Calculated properties

Within r2SCAN+rVV10, the reaction acetone → acetone* (bound by its C and its O) on amorphous HfO2 with 6.7 OH per nm² (1.19 nm² cell) (remark: one patch of a glass that a learned potential made) is found to have a C–O separation at the saddle point for the bond that forms of 1.78 angstrom, an O–Hf separation at the saddle point for the bond that forms of 2.11 angstrom and a lower limit on the imaginary-mode wavenumber at the TS of 206 cm⁻¹.